With transition-state theory on rev-vdW-DF2//r2SCAN+rVV10, we obtain for the reaction N-H* + HfCl4 → N-HfCl3* + HCl on aminated monoclinic HfO2(001), with 3.8 bridging NH2 and 3.8 bridging OH per nm² (1.06 nm² cell, gas at 10 Pa) (remark: this method missed its lab check on sticking probabilities; the slab has a lower form; with estimated vibrations) a log10 of the site-normalized net reaction rate in s⁻¹ at 150 °C, with competing channels neglected of -3.1, a log10 of the site-normalized net reaction rate in s⁻¹ at 250 °C, with competing channels neglected of -0.1, a log10 of the site-normalized net reaction rate in s⁻¹ at 350 °C, with competing channels neglected of 2.0 and a log10 of the site-normalized net reaction rate in s⁻¹ at 450 °C, with competing channels neglected of 2.8.
With transition-state theory on rev-vdW-DF2//r2SCAN+rVV10, we obtain for the reaction O-H* + HfCl4 → O-HfCl3* + HCl at a full inhibitor layer of 3-hexyne (bound by hexyne + H* → C6H11*; 3.1 per nm²), less one molecule per cell, on O-terminated TiN(111) with 1 ML O on the sites of the next N layer and H on 1/3 of the O atoms (1.62 nm² cell, gas at 10 Pa) (remark: not checked against measurements; the top may be a constrained point on the way into the layer; with estimated vibrations) a log10 of the site-normalized net reaction rate in s⁻¹ at 150 °C, with competing channels neglected of -4.0, a log10 of the site-normalized net reaction rate in s⁻¹ at 250 °C, with competing channels neglected of -3.5 and a log10 of the site-normalized net reaction rate in s⁻¹ at 350 °C, with competing channels neglected of -3.2.
With transition-state theory on HSE06-D3(BJ)//r2SCAN+rVV10, we obtain for the reaction Mo(CO)6 → Mo(CO)5* + CO at a full inhibitor layer of (dimethylamino)dimethyl(octyl)silane (bound by SiMe2(nOct)(NMe2) + H* → SiC10H23* + C2H7N; 2.8 per nm²), less one molecule per cell, on a-SiO2 with an OH site density of 4.1 sites/nm² (1.45 nm² cell, gas at 10 Pa) (remark: not checked against measurements; one patch of a glass that a learned potential made; the reference layer relaxed to a lower form; the slab has a lower form; with estimated vibrations) a log10 of the site-normalized net reaction rate in s⁻¹ at 150 °C, with competing channels neglected of -12.9, a log10 of the site-normalized net reaction rate in s⁻¹ at 250 °C, with competing channels neglected of -10.5 and a log10 of the site-normalized net reaction rate in s⁻¹ at 350 °C, with competing channels neglected of -8.9.